DFT results

When Ta substituting for Si at the (114)[1-10] symmetric tilt grain boundary in C11b WSi2 (substituting on the most compressed Si site, one solute atom per 0.82 nm²) is calculated with r2SCAN (remark: not checked against measurements), the segregation energy relative to a substitutional site in bulk WSi2 (negative = favorable segregation) is -1.02 eV.